Computed values

RuCpEt(CO)2 adsorbed on hydroxylated anatase TiO2(001), with 4.7 terminal OH per nm², molecular adsorption, coverage 0.78 nm⁻²; r2SCAN+rVV10 (remark: not checked against measurements; the real surface's reconstruction is left out); energy of adsorption, negative when adsorption is favorable: -0.83 eV